{"formula": "SrCaTiNbO6", "sg": "F-43m", "xc": "r2SCAN+U", "distance between the nearest titanium and oxygen atoms [Å]": 1.96, "distance between the nearest niobium and oxygen atoms [Å]": 1.99, "distance between the nearest calcium and oxygen atoms [Å]": 2.79, "distance between the nearest strontium and oxygen atoms [Å]": 2.79}